First-principles data

Task: estimate the CCSD(T)//ωB97X-D3(BJ) result for the gas-phase ion-pair formation e⁻ + VMe4 → VMe3⁺ (rearranged) + CH3⁻ + e⁻ (remark: not checked against measurements; some of this molecule's thresholds have a large triples correction).
Answer: reaction threshold energy from thermochemistry at 0 K 8.99 eV

Task: estimate the CCSD(T)//ωB97X-D3(BJ) result for the gas-phase dissociative electron attachment e⁻ + Si(tBu)Cl2 → Si(tBu)Cl⁻ + Cl (remark: not checked against measurements).
Answer: reaction threshold energy from thermochemistry at 0 K 2.37 eV